DFT results

* GeSi4C (P3m1): r2SCAN+rVV10 formation energy from the elements 0.40 eV atom⁻¹
* HfPd5 (Cmmm): MACE-MPA-0 (machine-learned potential) volume per atom 16.1 Å³/atom